Within LDA, wurtzite GaN with Zr on 6.25% of the cation sites and compensating vacancies on 2.08% of the cation sites (stress-free, one quasi-random Ga44Zr3N48 cell, single domain) (remark: not checked against measurements) is found to have a stiffness coefficient C11 of 329 GPa, a stiffness coefficient C12 of 136 GPa, a stiffness coefficient C13 of 103 GPa, a stiffness coefficient C33 of 350 GPa and a stiffness coefficient C44 of 85 GPa. Within r2SCAN, polar orthorhombic (Pca21) Hf0.5Zr0.5O2 with Y on 6.25% of the cation sites and Ta on 6.25% of the cation sites ((001) film at 0% biaxial strain, one quasi-random Hf14Zr14Y2Ta2O64 cell, single domain, axis 1 the long one and 3 along the polarization as counted from fluorite) (remark: not checked against measurements) is found to have a stiffness coefficient C11 of 354 GPa, a stiffness coefficient C22 of 394 GPa, a stiffness coefficient C33 of 386 GPa, a stiffness coefficient C23 of 128 GPa, a stiffness coefficient C13 of 104 GPa and a stiffness coefficient C12 of 136 GPa. Within r2SCAN+rVV10, wz-AlN:Mg,Ta with 25% Mg and 12.5% Ta as percentages of all cation sites ((0001) film, -2% biaxial strain, one Al₃₀Mg₁₂Ta₆N₄₈ SQS, single-domain) (remark: not checked against measurements) is found to have a stiffness coefficient C11 of 332 GPa, a stiffness coefficient C12 of 150 GPa, a stiffness coefficient C13 of 114 GPa, a stiffness coefficient C33 of 287 GPa and a stiffness coefficient C44 of 84 GPa. Within LDA, V-substituted orthorhombic Pca2_1 Hf₀.₅Zr₀.₅O₂ (V on 12.5% of cation sites) compensated by vacancies on 3.12% of cation sites (zero stress, single Zr₁₄Hf₁₃V₄O₆₄ SQS, single domain, axis 1 ∥ long axis, axis 3 ∥ P (fluorite reference)) (remark: not checked against measurements) is found to have a stiffness coefficient C11 of 270 GPa, a stiffness coefficient C22 of 304 GPa, a stiffness coefficient C33 of 322 GPa, a stiffness coefficient C23 of 104 GPa, a stiffness coefficient C13 of 84 GPa and a stiffness coefficient C12 of 100 GPa. Within LDA, polar Pca2₁ HfO₂ containing La on 6.25% of cation sites together with compensating O-site vacancies on 1.56% of O sites ((001) film with εxx = εyy = +2% in the film plane, one quasirandom Hf₃₀La₂O₆₃ supercell, monodomain, index 1 for the long axis, index 3 for the polarization direction relative to fluorite) (remark: not checked against measurements) is found to have a stiffness coefficient C11 of 293 GPa, a stiffness coefficient C22 of 359 GPa, a stiffness coefficient C33 of 341 GPa, a stiffness coefficient C23 of 114 GPa, a stiffness coefficient C13 of 92 GPa and a stiffness coefficient C12 of 100 GPa. Within LDA, wurtzite-type AlN with scandium substituted on 25% of the cation sites ((0001) film, +2% biaxial strain, one Al₃₆Sc₁₂N₄₈ SQS, single-domain) (remark: not checked against measurements) is found to have a stiffness coefficient C11 of 309 GPa, a stiffness coefficient C12 of 142 GPa, a stiffness coefficient C13 of 134 GPa, a stiffness coefficient C33 of 177 GPa and a stiffness coefficient C44 of 118 GPa. Within PBEsol, Pca2₁ HfO₂ with 6.25% Ti on the cation sites ((111) film with εxx = εyy = -3% in the film plane, one quasirandom Hf₃₀Ti₂O₆₄ supercell, monodomain, index 1 for the long axis, index 3 for the polarization direction relative to fluorite) (remark: not checked against measurements) is found to have a stiffness coefficient C11 of 455 GPa, a stiffness coefficient C22 of 416 GPa, a stiffness coefficient C33 of 386 GPa, a stiffness coefficient C23 of 142 GPa, a stiffness coefficient C13 of 147 GPa and a stiffness coefficient C12 of 194 GPa. Within r2SCAN+rVV10, wurtzite-type GaN with lutetium substituted on 8.33% of the cation sites (zero stress, one Ga₄₄Lu₄N₄₈ special quasirandom structure (SQS), single-domain) (remark: not checked against measurements) is found to have a stiffness coefficient C11 of 330 GPa, a stiffness coefficient C12 of 137 GPa, a stiffness coefficient C13 of 109 GPa, a stiffness coefficient C33 of 342 GPa and a stiffness coefficient C44 of 88 GPa. Pca2₁ Hf₀.₅Zr₀.₅O₂ with 6.25% Ce on the cation sites ((111) film with εxx = εyy = 0% in the film plane, one quasirandom Hf₁₅Zr₁₅Ce₂O₆₄ supercell, monodomain, index 1 for the long axis, index 3 for the polarization direction relative to fluorite) was studied in r2SCAN (remark: not checked against measurements), where its stiffness coefficient C11 equals 356 GPa, its stiffness coefficient C22 equals 394 GPa, its stiffness coefficient C33 equals 387 GPa, its stiffness coefficient C23 equals 132 GPa, its stiffness coefficient C13 equals 108 GPa and its stiffness coefficient C12 equals 140 GPa. polar Pca2₁ Hf₀.₅Zr₀.₅O₂ containing Fe on 6.25% of cation sites together with compensating O-site vacancies on 1.56% of O sites (zero stress, single Hf₁₅Zr₁₅Fe₂O₆₃ SQS, single domain, axis 1 ∥ long axis, axis 3 ∥ P (fluorite reference)) was studied in r2SCAN (remark: not checked against measurements), where its stiffness coefficient C11 equals 310 GPa, its stiffness coefficient C22 equals 375 GPa, its stiffness coefficient C33 equals 379 GPa, its stiffness coefficient C23 equals 119 GPa, its stiffness coefficient C13 equals 85 GPa and its stiffness coefficient C12 equals 113 GPa. Within HSE06, polar Pca2₁ Hf₀.₅Zr₀.₅O₂ containing Al on 6.25% of cation sites together with compensating O-site vacancies on 1.56% of O sites (zero stress, single Hf₁₅Zr₁₅Al₂O₆₃ SQS, single domain, axis 1 ∥ long axis, axis 3 ∥ P (fluorite reference)) (remark: not checked against measurements) is found to have a stiffness coefficient C11 of 301 GPa, a stiffness coefficient C22 of 397 GPa, a stiffness coefficient C33 of 404 GPa, a stiffness coefficient C23 of 132 GPa, a stiffness coefficient C13 of 86 GPa and a stiffness coefficient C12 of 118 GPa. polar Pca2₁ HfO₂ containing Dy on 12.5% of cation sites together with compensating O-site vacancies on 3.12% of O sites (zero stress, single Hf₂₈Dy₄O₆₂ SQS, single domain, axis 1 ∥ long axis, axis 3 ∥ P (fluorite reference)) was studied in r2SCAN+rVV10 (remark: not checked against measurements), where its stiffness coefficient C11 equals 345 GPa, its stiffness coefficient C22 equals 385 GPa, its stiffness coefficient C33 equals 389 GPa, its stiffness coefficient C23 equals 134 GPa, its stiffness coefficient C13 equals 117 GPa and its stiffness coefficient C12 equals 150 GPa. wurtzite-type AlN with scandium substituted on 8.33% of the cation sites ((0001) film, 0% biaxial strain, one Al₄₄Sc₄N₄₈ SQS, single-domain) was studied in PBEsol (remark: not checked against measurements), where its stiffness coefficient C11 equals 352 GPa, its stiffness coefficient C12 equals 140 GPa, its stiffness coefficient C13 equals 117 GPa, its stiffness coefficient C33 equals 303 GPa and its stiffness coefficient C44 equals 106 GPa. wz-AlN:Ca,Si with 12.5% Ca and 12.5% Si as percentages of all cation sites (zero stress, one Al₃₆Ca₆Si₆N₄₈ special quasirandom structure (SQS), single-domain) was studied in r2SCAN+rVV10 (remark: not checked against measurements), where its stiffness coefficient C11 equals 331 GPa, its stiffness coefficient C12 equals 136 GPa, its stiffness coefficient C13 equals 108 GPa, its stiffness coefficient C33 equals 318 GPa and its stiffness coefficient C44 equals 99 GPa. wurtzite-type AlN with scandium substituted on 33.3% of the cation sites ((0001) film, -3% biaxial strain, one Al₃₂Sc₁₆N₄₈ SQS, single-domain) was studied in LDA (remark: not checked against measurements), where its stiffness coefficient C11 equals 332 GPa, its stiffness coefficient C12 equals 174 GPa, its stiffness coefficient C13 equals 147 GPa, its stiffness coefficient C33 equals 277 GPa and its stiffness coefficient C44 equals 76 GPa. polar Pca2₁ ZrO₂ containing Sc on 6.25% of cation sites together with compensating O-site vacancies on 1.56% of O sites ((001) film with εxx = εyy = 0% in the film plane, one quasirandom Zr₃₀Sc₂O₆₃ supercell, monodomain, index 1 for the long axis, index 3 for the polarization direction relative to fluorite) was studied in PBEsol (remark: not checked against measurements), where its stiffness coefficient C11 equals 353 GPa, its stiffness coefficient C22 equals 367 GPa, its stiffness coefficient C33 equals 366 GPa, its stiffness coefficient C23 equals 126 GPa, its stiffness coefficient C13 equals 112 GPa and its stiffness coefficient C12 equals 143 GPa. Within LDA, the polar Pca2₁ phase of HfO₂ with 3.12 cat.% Sc and 3.12 cat.% Ta (zero stress, single Hf₃₀ScTaO₆₄ SQS, single domain, axis 1 ∥ long axis, axis 3 ∥ P (fluorite reference)) (remark: not checked against measurements) is found to have a stiffness coefficient C11 of 429 GPa, a stiffness coefficient C22 of 417 GPa, a stiffness coefficient C33 of 402 GPa, a stiffness coefficient C23 of 140 GPa, a stiffness coefficient C13 of 134 GPa and a stiffness coefficient C12 of 172 GPa. Within LDA, wz-ZnO with Ti and compensating vacancies on 4.17% and 4.17% of the cation lattice sites, respectively (zero stress, one Zn₄₄Ti₂O₄₈ special quasirandom structure (SQS), single-domain) (remark: not checked against measurements) is found to have a stiffness coefficient C11 of 188 GPa, a stiffness coefficient C12 of 114 GPa, a stiffness coefficient C13 of 102 GPa, a stiffness coefficient C33 of 195 GPa and a stiffness coefficient C44 of 35 GPa. polar orthorhombic HfO₂ (space group Pca2₁) ((101) layer strained biaxially by +3%, no domain walls, long axis as 1 and polarization direction as 3, fluorite taken as the nonpolar reference) was studied in LDA (remark: not checked against measurements), where its stiffness coefficient C11 equals 322 GPa, its stiffness coefficient C22 equals 404 GPa, its stiffness coefficient C33 equals 384 GPa, its stiffness coefficient C23 equals 117 GPa, its stiffness coefficient C13 equals 89 GPa and its stiffness coefficient C12 equals 102 GPa. polar orthorhombic (Pca21) Hf0.5Zr0.5O2 with In on 18.8% of the cation sites and compensating vacancies on 4.69% of the O sites (stress-free, one quasi-random Hf13Zr13In6O61 cell, single domain, axis 1 the long one and 3 along the polarization as counted from fluorite) was studied in r2SCAN (remark: not checked against measurements; the polar phase is strongly distorted; a more distorted form of the stress-free polar phase is lower), where its stiffness coefficient C11 equals 339 GPa, its stiffness coefficient C22 equals 384 GPa, its stiffness coefficient C33 equals 368 GPa, its stiffness coefficient C23 equals 129 GPa, its stiffness coefficient C13 equals 102 GPa and its stiffness coefficient C12 equals 132 GPa. Within r2SCAN+rVV10, polar orthorhombic (Pca21) HfO2 with Cd on 3.12% of the cation sites and compensating vacancies on 1.56% of the O sites (stress-free, one quasi-random Hf31CdO63 cell, single domain, axis 1 the long one and 3 along the polarization as counted from fluorite) (remark: not checked against measurements) is found to have a stiffness coefficient C11 of 396 GPa, a stiffness coefficient C22 of 398 GPa, a stiffness coefficient C33 of 396 GPa, a stiffness coefficient C23 of 132 GPa, a stiffness coefficient C13 of 122 GPa and a stiffness coefficient C12 of 154 GPa. Within r2SCAN, polar Pca2₁ ZrO₂ containing Y on 12.5% of cation sites together with compensating O-site vacancies on 3.12% of O sites ((111) film with εxx = εyy = +2% in the film plane, one quasirandom Zr₂₈Y₄O₆₂ supercell, monodomain, index 1 for the long axis, index 3 for the polarization direction relative to fluorite) (remark: not checked against measurements; the polar phase is strongly distorted; a more distorted form of the stress-free polar phase is lower) is found to have a stiffness coefficient C11 of 247 GPa, a stiffness coefficient C22 of 333 GPa, a stiffness coefficient C33 of 350 GPa, a stiffness coefficient C23 of 107 GPa, a stiffness coefficient C13 of 67 GPa and a stiffness coefficient C12 of 87 GPa. Within PBEsol, wurtzite AlN with Zn on 16.7% of the cation sites and Zr on 16.7% of the cation sites ((0001) film at -3% biaxial strain, one quasi-random Al32Zn8Zr8N48 cell, single domain) (remark: not checked against measurements) is found to have a stiffness coefficient C11 of 317 GPa, a stiffness coefficient C12 of 160 GPa, a stiffness coefficient C13 of 126 GPa, a stiffness coefficient C33 of 315 GPa and a stiffness coefficient C44 of 67 GPa. Within PBEsol, Pca2₁ HfO₂ with 6.25% Sn on the cation sites (zero stress, single Hf₃₀Sn₂O₆₄ SQS, single domain, axis 1 ∥ long axis, axis 3 ∥ P (fluorite reference)) (remark: not checked against measurements) is found to have a stiffness coefficient C11 of 364 GPa, a stiffness coefficient C22 of 393 GPa, a stiffness coefficient C33 of 383 GPa, a stiffness coefficient C23 of 127 GPa, a stiffness coefficient C13 of 105 GPa and a stiffness coefficient C12 of 143 GPa.